First-principles data

We ran MACE-MPA-0 (machine-learned potential) on the (11-20) surface of LiCdO2 (space group R-3m) (6.4 Å film) and found that its specific surface energy is 0.77 J m⁻². We ran PBE on the orthorhombic ordered Hf<sub>0.5</sub>Ti<sub>0.5</sub>Si (100) surface (space group Pmn2<sub>1</sub>) (t<sub>film</sub> = 7.4 Å) and found that its specific surface energy is 1.87 J m⁻².